rhombohedral GaInZnO4 (space group R3m), Be incorporated on the Ga sublattice (BeGa), ordered approximant, 1e20 defects/cc, each with charge +1, excl. free-carrier scattering, directional avg. | r2SCAN + T-matrix and Boltzmann transport (remark: this method missed its lab check on dopants that give free carriers; the defect's scattering is probably a little low; the real, disordered material conducts heat much less well; probably a little high, from the phonon mesh) | κ_L reduction at 300 K 25 % | increase in thermal resistivity at 300 K 14 m K/kW
monoclinic ZrO2 (space group P21/c), As incorporated on the O sublattice (AsO), 3-fold O site, q = +5, relaxed to an off-site As_i–V_O-like geometry, no phonon–carrier scattering, defect density 1e20 cm⁻³, isotropic average | HSE06 (partly with r2SCAN force constants) + T-matrix and Boltzmann transport (remark: the same calculation in r2SCAN missed its lab check on dopants that give free carriers; the defect's scattering is probably a little low; the host's anharmonic force constants fit less well than usual) | κ_L reduction at 300 K 32 % | increase in thermal resistivity at 300 K 45 m K/kW
cubic diamond (C), substitutional Cr (CrC), charge state +1, 1 unpaired electron, free-carrier scattering neglected, defect concentration 1 × 10²⁰ cm⁻³ | r2SCAN + T-matrix and Boltzmann transport (remark: this method missed its lab check on dopants that give free carriers; leaves out scattering by the defect's spin or reorientation; rough, as its electronic state depends on the k-points; sensitive to a small gap between the defect's levels) | κ_L reduction at 300 K 80 % | increase in thermal resistivity at 300 K 1.7 m K/kW
hexagonal GaN, Fe in an interstitial position (Fe_i), charge state +2, 4 unpaired electrons, free-carrier scattering neglected, defect concentration 1 × 10²⁰ cm⁻³, directionally averaged | PBEsol (partly with r2SCAN force constants) + T-matrix and Boltzmann transport (remark: the same calculation in r2SCAN missed its lab check on dopants that give free carriers; the defect's scattering is probably a little low; leaves out scattering by the defect's spin or reorientation) | κ_L reduction at 300 K 60 % | increase in thermal resistivity at 300 K 6.7 m K/kW
cubic BN (space group F-43m), Mo in an interstitial position (Mo_i), charge q = 0, n_def = 1×10²⁰ cm⁻³ | PBEsol (partly with r2SCAN force constants) + T-matrix and Boltzmann transport (remark: the same calculation in r2SCAN missed its lab check; from a small supercell, whose images affect the defect strongly) | κ_L reduction at 300 K 81 % | increase in thermal resistivity at 300 K 4.8 m K/kW
4H-SiC (space group P63mc), N in an interstitial position (N_i), polytype 4H, defect charge -1, defect conc. 1E20/cm3, excl. free-carrier scattering, directional avg. | PBEsol (partly with r2SCAN force constants) + T-matrix and Boltzmann transport (remark: the same calculation in r2SCAN missed its lab check on dopants that give free carriers; the defect's scattering is probably a little low; from a small supercell, whose images affect the defect strongly) | κ_L reduction at 300 K 63 % | increase in thermal resistivity at 300 K 3.9 m K/kW
α-Ga2O3, Cl incorporated on the O sublattice (ClO), charge state +1, free-carrier scattering neglected, defect concentration 1 × 10²⁰ cm⁻³, directionally averaged | r2SCAN + T-matrix and Boltzmann transport (remark: this method missed its lab check on dopants that give free carriers; the defect's scattering is probably a little low) | κ_L reduction at 300 K 9.0 % | increase in thermal resistivity at 300 K 6.1 m K/kW
cubic MgO (space group Fm-3m), Fe in an interstitial position (Fe_i), defect charge +3, spin moment 5 μ_B, concentration 1·10²⁰ cm⁻³, neglecting scattering by free electrons and holes | HSE06 (partly with r2SCAN force constants) + T-matrix and Boltzmann transport (remark: the same calculation in r2SCAN missed its lab check on dopants that give free carriers; the defect's scattering is probably a little low; leaves out scattering by the defect's spin or reorientation) | κ_L reduction at 300 K 46 % | increase in thermal resistivity at 300 K 16 m K/kW
alpha-Al2O3 (space group R-3c), Sc incorporated on the Al sublattice (ScAl), orientation-averaged, 1E20 defects/cm3, defect charge -1 e, 1 unpaired e⁻, free-carrier scattering not included | r2SCAN + T-matrix and Boltzmann transport (remark: this method missed its lab check on dopants that give free carriers; the defect's scattering is probably a little low; leaves out scattering by the defect's spin or reorientation) | κ_L reduction at 300 K 16 % | increase in thermal resistivity at 300 K 4.7 m K/kW
ZnTe (space group F-43m), Si on Zn's site, neutral, Si relaxed off the site, like an interstitial beside a vacancy, 1e20 defects/cm³ | PBEsol (partly with r2SCAN force constants) + T-matrix and Boltzmann transport (remark: the same calculation in r2SCAN missed its lab check) | κ_L reduction at 300 K 53 % | increase in thermal resistivity at 300 K 52 m K/kW
zincblende Ge0.5Si0.5 (space group F-43m), Rh incorporated on the Si sublattice (RhSi), ordered approximant, 1×10²⁶ neutral defects/m³, unpaired electrons per defect: 1 | HSE06 (partly with r2SCAN force constants) + T-matrix and Boltzmann transport (remark: the same calculation in r2SCAN missed its lab check; leaves out scattering by the defect's spin or reorientation; rough, as its electronic state depends on the k-points; the real, disordered material conducts heat much less well) | κ_L reduction at 300 K 80 % | increase in thermal resistivity at 300 K 31 m K/kW
zincblende InAs (space group F-43m), Gd incorporated on the In sublattice (GdIn), charge q = 0, n_def = 1×10²⁰ cm⁻³ | HSE06 (partly with r2SCAN force constants) + T-matrix and Boltzmann transport (remark: the same calculation in r2SCAN missed its lab check) | κ_L reduction at 300 K 50 % | increase in thermal resistivity at 300 K 36 m K/kW
diamond-cubic Ge, substitutional Nb (NbGe), defect charge +1, off-center Nb resembling an interstitial next to a vacancy, scattering by free carriers excluded, 1e20 defects per cm³ | r2SCAN + T-matrix and Boltzmann transport (remark: this method missed its lab check on dopants that give free carriers; rough, as its electronic state depends on the k-points) | κ_L reduction at 300 K 52 % | increase in thermal resistivity at 300 K 18 m K/kW
cubic In2O3, B incorporated on the O sublattice (BO), defect charge +5, off-center B resembling an interstitial next to a vacancy, scattering by free carriers excluded, 1e20 defects per cm³ | HSE06 (partly with r2SCAN force constants) + T-matrix and Boltzmann transport (remark: the same calculation in r2SCAN missed its lab check on dopants that give free carriers; the defect's scattering is probably a little low) | κ_L reduction at 300 K 34 % | increase in thermal resistivity at 300 K 41 m K/kW